crystal & space group & case & functional & change in total magnetic moment of the cell on adding one Al atom [μ_B] \\
\hline
Al4Si & I4/m & interstitial Al & r2SCAN & 0.00 \\
scandium carbodiimide & R$\bar{3}$c & Al in an interstitial position & r2SCAN & 1 \\
Lu2Ge2O7 & C2/m & interstitial Al & r2SCAN & 1 \\
Cd$_5$Te$_4$Se & P3m1 & Al in an interstitial position & r2SCAN+rVV10 & 0.00 \\
BaCu$_{10}$P$_4$ & C2/m & Al in an interstitial position & r2SCAN & 0.00 \\
Ga$_2$SiTe & I$\bar{4}$2d & Al in an interstitial position & r2SCAN+rVV10 & 0.00 \\
ScTaN$_2$ & P6$_3$/mmc & Al in an interstitial position & r2SCAN & 0.00 \\
Ga$_4$SnSb$_2$Te & I$\bar{4}$2m & Al in an interstitial position & r2SCAN+rVV10 & 0.00 \\
Al$_5$Ge & Cmmm & interstitial Al & r2SCAN & 0.00 \\